First-principles data

C₂₂H₁₂S₂ (No. 1) by r2SCAN+rVV10 -> electron density-of-states effective mass 5.2 m_e, effective density of states for electrons at T = 300 K 2.9e+20 cm^-3, energy offset of the second conduction band from the first 0.14 eV, effective mass of holes 5.1 m_e, effective hole mass for density of states calculations 3.8 m_e, effective density of states at the valence band edge at 300 K 1.9e+20 cm^-3
SrZn₂Ti₂O₇ (strontium zinc titanium oxide) (No. 44) by r²SCAN -> electron density-of-states effective mass 7.5 m_e, effective density of states for electrons at T = 300 K 5.2e+20 cm^-3, energy offset of the second conduction band from the first 0.52 eV, effective mass of holes 4.9 m_e, effective hole mass for density of states calculations 9.8 m_e, effective density of states at the valence band edge at 300 K 7.7e+20 cm^-3
K₂NaGaP₂ (potassium sodium gallium phosphide) (No. 72) by r2SCAN+rVV10 -> electron density-of-states effective mass 1.2 m_e, effective density of states for electrons at T = 300 K 3.2e+19 cm^-3, energy offset of the second conduction band from the first 0.99 eV, effective mass of holes 1.9 m_e, effective hole mass for density of states calculations 5.8 m_e, effective density of states at the valence band edge at 300 K 3.5e+20 cm^-3
SnN₂H₆F₄ (No. 14) by r2SCAN+rVV10 -> electron density-of-states effective mass 0.56 m_e, effective density of states for electrons at T = 300 K 1.1e+19 cm^-3, energy offset of the second conduction band from the first 1.45 eV, effective mass of holes 5.2 m_e, effective hole mass for density of states calculations 8.7 m_e, effective density of states at the valence band edge at 300 K 6.5e+20 cm^-3
KNa₅H₆ (potassium sodium hydride) (No. 12) by r²SCAN -> electron density-of-states effective mass 0.85 m_e, effective density of states for electrons at T = 300 K 2e+19 cm^-3, energy offset of the second conduction band from the first 0.87 eV, effective mass of holes 2.7 m_e, effective hole mass for density of states calculations 6.0 m_e, effective density of states at the valence band edge at 300 K 3.7e+20 cm^-3
MgHgTe2 (C2/c) by r2SCAN+rVV10 -> electron density-of-states effective mass 1.2 m_e, effective density of states for electrons at T = 300 K 3.2e+19 cm^-3, energy offset of the second conduction band from the first 0.04 eV, effective mass of holes 0.71 m_e, effective hole mass for density of states calculations 1.5 m_e, effective density of states at the valence band edge at 300 K 4.5e+19 cm^-3
K2FeP2O6 (C2/m) by r2SCAN+U -> electron density-of-states effective mass 12 m_e, effective density of states for electrons at T = 300 K 1e+21 cm^-3, energy separation to the next conduction band of the same spin 0.07 eV, effective mass of holes 19 m_e, effective hole mass for density of states calculations 17 m_e, effective density of states at the valence band edge at 300 K 1.7e+21 cm^-3
Rb₃K₄AgCl₈ (rubidium potassium silver chloride) (No. 12) by r2SCAN+rVV10 -> electron density-of-states effective mass 0.50 m_e, effective density of states for electrons at T = 300 K 9e+18 cm^-3, energy offset of the second conduction band from the first 1.81 eV, effective mass of holes 15 m_e, effective hole mass for density of states calculations 15 m_e, effective density of states at the valence band edge at 300 K 1.5e+21 cm^-3
Ag₂CuZnCl₆ (silver copper zinc chloride) (No. 1) by r²SCAN -> electron density-of-states effective mass 4.1 m_e, effective density of states for electrons at T = 300 K 2.1e+20 cm^-3, energy separation to the next conduction band of the same spin 2.72 eV, energy distance to the bottom of the conduction band of opposite spin 2.37 eV, effective mass of holes 2.3 m_e, effective hole mass for density of states calculations 2.6 m_e
SrCoTeO5 (C2/c) by r2SCAN+U -> electron density-of-states effective mass 0.48 m_e, effective density of states for electrons at T = 300 K 8.4e+18 cm^-3, energy separation to the next conduction band of the same spin 1.16 eV, effective mass of holes 18 m_e, effective hole mass for density of states calculations 14 m_e, effective density of states at the valence band edge at 300 K 1.3e+21 cm^-3
Mn3Si2Te6 (P-31c) by r2SCAN+rVV10 -> electron density-of-states effective mass 0.80 m_e, effective density of states for electrons at T = 300 K 1.8e+19 cm^-3, energy separation to the next conduction band of the same spin 0.00 eV, energy distance to the bottom of the conduction band of opposite spin 0.16 eV, effective mass of holes 0.46 m_e, effective hole mass for density of states calculations 0.57 m_e
Ni₂Mn₃SbP₆O₂₄ (No. 1) by r2SCAN+U -> electron density-of-states effective mass 2.1 m_e, effective density of states for electrons at T = 300 K 7.7e+19 cm^-3, energy separation to the next conduction band of the same spin 0.47 eV, energy distance to the bottom of the conduction band of opposite spin 0.03 eV, effective mass of holes 3.2 m_e, effective hole mass for density of states calculations 2.1 m_e
Ba₂Ac₂S₅ (barium actinium sulfide) (No. 64) by r2SCAN+rVV10 -> electron density-of-states effective mass 1.1 m_e, effective density of states for electrons at T = 300 K 3.1e+19 cm^-3, energy offset of the second conduction band from the first 0.61 eV, effective mass of holes 1.2 m_e, effective hole mass for density of states calculations 2.2 m_e, effective density of states at the valence band edge at 300 K 8.3e+19 cm^-3
CdAs₂O₆ (No. 162) by r²SCAN -> electron density-of-states effective mass 0.29 m_e, effective density of states for electrons at T = 300 K 3.9e+18 cm^-3, energy offset of the second conduction band from the first 2.92 eV, effective mass of holes 2.1 m_e, effective hole mass for density of states calculations 8.5 m_e, effective density of states at the valence band edge at 300 K 6.3e+20 cm^-3
HgPuSnCl6 (P312) by r2SCAN+rVV10 -> electron density-of-states effective mass 3.3 m_e, effective density of states for electrons at T = 300 K 1.5e+20 cm^-3, energy separation to the next conduction band of the same spin 0.66 eV, effective mass of holes 2.3 m_e, effective hole mass for density of states calculations 2.5 m_e, effective density of states at the valence band edge at 300 K 9.8e+19 cm^-3
β-AlGaO₃ by r²SCAN -> electron density-of-states effective mass 0.35 m_e, effective density of states for electrons at T = 300 K 5.2e+18 cm^-3, energy offset of the second conduction band from the first 2.21 eV, effective mass of holes 3.5 m_e, effective hole mass for density of states calculations 4.7 m_e, effective density of states at the valence band edge at 300 K 2.6e+20 cm^-3
Na₂CeCoF₈ (sodium cerium cobalt fluoride) (No. 10) by r2SCAN+U -> electron density-of-states effective mass 22 m_e, effective density of states for electrons at T = 300 K 2.6e+21 cm^-3, energy separation to the next conduction band of the same spin 0.02 eV, effective hole mass for density of states calculations 27 m_e, effective density of states at the valence band edge at 300 K 3.6e+21 cm^-3, energy offset ΔE to the next same-spin valence band 0.05 eV
CaIn₂Se₄ (calcium indium selenide) (No. 66) by r2SCAN+rVV10 -> electron density-of-states effective mass 1.3 m_e, effective density of states for electrons at T = 300 K 3.7e+19 cm^-3, energy offset of the second conduction band from the first 0.66 eV, effective mass of holes 0.68 m_e, effective hole mass for density of states calculations 1.2 m_e, effective density of states at the valence band edge at 300 K 3.3e+19 cm^-3
C₄H₉N₄Sb (No. 2) by r2SCAN+rVV10 -> electron density-of-states effective mass 1.6 m_e, effective density of states for electrons at T = 300 K 4.9e+19 cm^-3, energy offset of the second conduction band from the first 0.28 eV, effective mass of holes 11 m_e, effective hole mass for density of states calculations 10 m_e, effective density of states at the valence band edge at 300 K 8.1e+20 cm^-3
LiMgRhF6 (P42nm) by r²SCAN -> electron density-of-states effective mass 9.2 m_e, effective density of states for electrons at T = 300 K 7.1e+20 cm^-3, energy offset of the second conduction band from the first 0.00 eV, effective mass of holes 29 m_e, effective hole mass for density of states calculations 25 m_e, effective density of states at the valence band edge at 300 K 3.1e+21 cm^-3
KLa₂OsO₆ (potassium lanthanum osmium oxide) (No. 14) by r²SCAN -> electron density-of-states effective mass 5.4 m_e, effective density of states for electrons at T = 300 K 3.1e+20 cm^-3, energy separation to the next conduction band of the same spin 0.03 eV, effective mass of holes 13 m_e, effective hole mass for density of states calculations 11 m_e, effective density of states at the valence band edge at 300 K 8.6e+20 cm^-3
Ra₂SbCl (No. 166) by r2SCAN+rVV10 -> electron density-of-states effective mass 1.0 m_e, effective density of states for electrons at T = 300 K 2.6e+19 cm^-3, energy offset of the second conduction band from the first 1.92 eV, effective mass of holes 2.8 m_e, effective hole mass for density of states calculations 11 m_e, effective density of states at the valence band edge at 300 K 9.4e+20 cm^-3
KBe₂GaF₈ (potassium beryllium gallium fluoride) (No. 12) by r²SCAN -> electron density-of-states effective mass 0.75 m_e, effective density of states for electrons at T = 300 K 1.6e+19 cm^-3, energy offset of the second conduction band from the first 2.49 eV, effective mass of holes 12 m_e, effective hole mass for density of states calculations 17 m_e, effective density of states at the valence band edge at 300 K 1.8e+21 cm^-3
CsAuCl4 (C2/c) by r2SCAN+rVV10 -> electron density-of-states effective mass 6.0 m_e, effective density of states for electrons at T = 300 K 3.7e+20 cm^-3, energy offset of the second conduction band from the first 0.11 eV, effective mass of holes 2.9 m_e, effective hole mass for density of states calculations 6.1 m_e, effective density of states at the valence band edge at 300 K 3.7e+20 cm^-3